First-principles data

formula; case; functional; remark; ¹¹⁵In quadrupole coupling C_Q (eQV_zz/h) [MHz]
amorphous InGaZnO4 of low density (5.24 g/cm³); In atom (bonded to 5 O at 2.03 to 2.29 Å), defect-free, quenched sample 1; r2SCAN with semicore states; "such values missed their lab check, which had only other elements; a learned potential made the glass"; -243